With PBE0-D3(BJ)/SMD//B3LYP-D4, we obtain for Sn(OH)3–OSn(OH)3 + H2O (aqueous Sn–O cleavage, SnO2 cluster model) (model with 3 extra explicit waters, bond hydrolysis in pure water) (remark: this method missed its lab check; the metal has fewer neighbors than in many solids, so may react far more easily than its film; the metal may hold too few waters; ωB97M-V's barriers on metals are below measured ones; forms with a further bridge, which can be much lower, were left out) a Gibbs free energy barrier at 25 °C (largest rise from the reactants or any preceding minimum) of 44.1 kJ/mol and a base-10 logarithm of the per-bond Eyring rate (s⁻¹) in neat water at 25 °C of 5.1.
With DLPNO-CCSD(T)/CBS//B3LYP-D4 plus ωB97M-V/SMD solvation, we obtain for the aqueous cleavage of the Ga-As bond of Ga(OH)2(H2O)-AsH2 (a cluster model of GaAs) by HF (1 further explicit water, etchant at 1 mol/L, a path on which the metal first binds the new group) (remark: this method missed its lab check; the metal has fewer neighbors than in many solids, so may react far more easily than its film; the metal may hold too few waters; ωB97M-V's barriers on metals are below measured ones) a Gibbs free energy barrier at 25 °C (largest rise from the reactants or any preceding minimum) of 82.2 kJ/mol and a base-10 logarithm of the per-bond Eyring rate in s⁻¹ at 25 °C and an etchant concentration of 1 mol L⁻¹ of -1.6.
With PBE0-D3(BJ)/SMD//B3LYP-D4, we obtain for the aqueous cleavage of the Si-H bond of SiF3-H by OH⁻ with N(CH3)4⁺ (3 further explicit waters, etchant at 1 mol/L, its parts already together, an alternative to the lowest path found, associative path) (remark: this method missed its lab check; rough, as a constrained structure stands in for a saddle) a Gibbs free energy barrier at 25 °C (largest rise from the reactants or any preceding minimum) of 97.4 kJ/mol.
With ωB97M-V/SMD//B3LYP-D4, we obtain for the oxidation of the Si-Si bond in the SiGe cluster model Si(OH)3-Si(GeH3)3 by aqueous H2O2 (explicit solvation by 3 extra waters, 1 molar etchant, oxidation in more than one elementary step) (remark: this method missed its lab check) a Gibbs free energy barrier at 25 °C (largest rise from the reactants or any preceding minimum) of 98.3 kJ/mol, a base-10 logarithm of the per-bond Eyring rate in s⁻¹ at 25 °C and an etchant concentration of 1 mol L⁻¹ of -4.4 and an Eyring log(k2/M⁻¹ s⁻¹) per bond at 25 °C and infinite dilution of -4.4.